| Crystal | System | Method | Remark | Quadrupole coupling C_Q of ¹⁷O [MHz] | Field-gradient asymmetry η |
|---|---|---|---|---|---|
| non-crystalline InGaZnO4 | O atom (bonded to 1 In, 1 Ga and 1 Zn at 1.82 to 2.11 Å), quenched structure 1, no defects | r²SCAN | such values missed their lab check; a learned potential made the glass | 4.14 | 0.67 |